Computed values

BiLaCs₂Se₄ (P2/m, no. 10), substitutional Zn impurity at the Bi site, sublattice concentration 1/4; r²SCAN; lattice constant a 7.599 Å; lattice constant b 4.473 Å; lattice constant c 8.800 Å; mean distance from the doped site to its 6 nearest neighbours 3.227 Å; change in volume per atom 0.838 %
PdCuSn (I4/mmm), (001) surface, 13.5 Å film; GGA-PBEsol; surface energy 0.88 J/m2